Simulation summary

Formula  Space group  System  Theory  Result
NiCo2O4  Imma  Mn substituting for Co (6-fold site), 1 in 8  HSE12s  net spin magnetisation per cell 20 μB; largest local magnetic moment (spin contribution) 2.916 μB
TiVRhGa  #216  (110) surface, 8.6 Å thick layer  r2SCAN+D3(BJ)-ATM  total magnetic moment per atom 0.75 μ_B/atom
L12 Ni3Si  -  (311) surface, 5.2 Å thick layer  r2SCAN+rVV10  electronic DOS in a window of about ±0.2 eV centered on the Fermi energy 0.831 states/eV per atom
CdI2-type SiS2  -  W(Si), sublattice concentration 1/24  mBEEF  net spin magnetisation per cell 2.005 μB; largest local magnetic moment (spin contribution) 1.327 μB
Sc6As2Se3S  #5  -  HSE03  electronic DOS in a window of about ±0.4 eV centered on the Fermi energy 0.391 states/eV per atom; enthalpy of mixing ΔH_mix from the Immm end members Sc3AsSe2 and Sc3AsS2 0.664 meV atom⁻¹
Mg3Zn5S5Te3  #156  Ga(Zn) (site 5 of 5), sublattice concentration 1/15  PBEsol  substitutional energy 1.01 eV
CdHg2SSe2  #36  (100) surface, 6.4 Å thick layer  PBEsol  surface formation energy 0.20 J m-2
HfZrSn  #189  -  PET-OMat-S (machine-learned potential)  C44 65.22 GPa; isotropic Poisson ratio (VRH) 0.303; polycrystalline longitudinal elastic wave velocity vl 4.343 km s⁻¹; polycrystalline shear wave velocity 2.308 km s⁻¹; θD from elastic constants 270.8 K